According to r²SCAN+rVV10 on r²SCAN geometries, an extra La atom in amorphous Y2Si2O7 (charge +3, Fermi level at mid-gap, mean over cells' lowest sites) (remark: not checked against measurements; a learned potential made the glass) has a heat of solution relative to bulk La of -4.62 eV and an E_sol (ref. free La atom) of -8.84 eV. At the r²SCAN+rVV10 level, the band of the rock of CH3 bonded to Si (mixed with the wag of SiH2 bonded to C and Ge; 2 modes per cell) at the reacting site after the step SiH3CH3(g) → SiH2CH3* + H* (at two bonded surface atoms (bare Ge and bare Ge)) on otherwise H-covered Si(110) (1.3 nm² cell) (remark: the product may have lower forms) shows a contribution of the assigned motion to the band of 60 %. According to GGA-PBEsol, Mn diffusion along the Σ3 (112)[1-10] symmetric tilt grain boundary in fcc Cu (remark: the same calculation in r2SCAN missed its lab check) has a substitutional Mn energy relative to the most stable Mn site there of 0.00 eV, a relative energy of the substitutional Mn–vacancy pair on Cu sites, referenced to the most stable Mn state there of 0.86 eV and an energy penalty for Mn as an interstitial or interstitialcy relative to its most stable state there of 1.29 eV. According to r²SCAN+rVV10, the reaction Mg* + 2 F* + NMe3(g) → Mg vacancy + MgF2(NMe3)(g) at a top Mg atom (originally bonded to 5 F) on MgF2(110) surface (surface area of 1.58 nm² per cell) (remark: not checked against measurements) has a ΔE_rxn per atom removed (overall reaction) of 4.83 eV. According to PBE0-D3(BJ)/SMD//B3LYP-D4, the cleavage by F⁻ with NH4⁺ of the Si–O bond of Si(NH2)3–OSiH3, a silicon oxynitride cluster, in aqueous medium (extra explicit H2O: 3, etchant: 1 mol/L, preassociated, mechanism: associative) (remark: this method missed its lab check; probably overstates the barrier, as another protonated group would leave first) has a largest free energy barrier at 25 °C measured from the reactants or any preceding on- or off-pathway minimum of 69.0 kJ mol⁻¹ and a lg(k/s⁻¹) per bond from Eyring theory at 25 °C and c(preassociated etchant) = 1 mol/L of 0.7. According to optB88-vdW//rev-vdW-DF2, CHCHCCHCHCHO* + O* -> CHCHCCHCHCO* + OH* on Rh (100) (remark: not checked against measurements) has a ΔE of reaction with adsorbates at infinite separation of -0.49 eV. At the r²SCAN+rVV10 level, the reaction B-C + HBr → B-Br + H-C of one molecule with one B-C bond in amorphous SiBCN with 8% H (modelled as Si28B24N54C8H10) (mean over 3 typical bonds) (remark: this method missed its lab check on reaction energies; the glass is a bond-switching model; this glass's gap and easiest reactions may be those of defects; many such bonds gave no path) shows an energy of reaction from the separated gas molecule and glass, negative when energetically favored of 0.54 eV. According to r²SCAN, an O atom (bonded to 3 In; to 4 In without the defect; 2.58 Å from the defect) at an O vacancy holding one H (charge +1; as H on metal; the missing O was bonded to 2 In and 1 Zn; nearest metals Zn at 1.9 Å, In at 2.2 Å, In at 2.6 Å, Zn at 2.7 Å and In at 3.3 Å) in amorphous InZnO_x (In/Zn = 5/1) (remark: not checked against measurements; a learned potential made the glass; includes a lasting rearrangement of the glass; without the cell's charged background, about 0.2 eV higher per unit of positive charge; with the core hole its sign may differ) has an initial-state O 1s binding energy relative to the average for oxygen in the defect-free film of -0.33 eV and a ΔEB(O 1s, initial state) with respect to the same site in the defect-free cell of -0.30 eV.